Simulation summary

[r²SCAN with the RPA's correction] tetragonal Al2GeS (I-42d, no. 122), neutral sulfur monovacancy: sulfur vacancy energy E_vac with the random-phase approximation (RPA) correction = 4.46 eV